First-principles data

1. K2NaB3F12 (P212121): r2SCAN+rVV10 volume per atom 14.9 Å³/atom
2. cristobalite-like BPO4: hybrid DFT (HSE06) calculated energy gap 9.52 eV